the reaction Rh(acac)3(g) + AlCl3(g) + 12 H2(g) → RhAl(s) + 15/2 C2H4(g) + 3 HCl(g) + 6 H2O(g) (acac: acetylacetonate) was studied in optB88-vdW//rev-vdW-DF2 (remark: this method missed its lab check, putting depositions too far uphill), where its electronic energy change of the reaction, ΔE equals 2.37 eV, its reaction free energy at 200 °C with each gas at 1 bar equals 0.24 eV, its reaction free energy at 300 °C with each gas at 1 bar equals -0.46 eV and its reaction free energy at 400 °C with each gas at 1 bar equals -1.11 eV. Within rev-vdW-DF2, the reaction MoO2Br2(g) + 3 SiH4(g) → Mo(s) + SiBr2(g) + 2 SiO(g) + 6 H2(g) (remark: this method missed its lab check, putting depositions too far uphill) is found to have an electronic energy change of the reaction, ΔE of 3.03 eV, a reaction free energy at 200 °C with each gas at 1 bar of -0.24 eV, a reaction free energy at 300 °C with each gas at 1 bar of -0.86 eV and a reaction free energy at 400 °C with each gas at 1 bar of -1.49 eV.